DFT results

tetragonal F5K2MoO in I4mm by DFT (r2SCAN) → wavenumber of the lowest-lying optical phonon at the Brillouin zone centre (negative if imaginary) -50.50 cm⁻¹
rhombohedral AsCuSeSi in R3m by r2SCAN-L (remark: doubtful: it includes the strain energy of another functional's geometry) → E_f -0.18 eV/atom